Calculated properties

r2SCAN run on YCrB4 (Pbam) finished: net moment = 0.0 μB/atom
r2SCAN run on CaRuIrGa2 (P4/nmm, tetragonal) finished: net moment = 0.2 μB/atom
r2SCAN run on La5Mg4Zn (P4/mmm, tetragonal) finished: net moment = 0.0 μB/atom
r2SCAN+rVV10 run on CoSc6Br10 (P-1, triclinic) finished: net moment = 0.0 μB/atom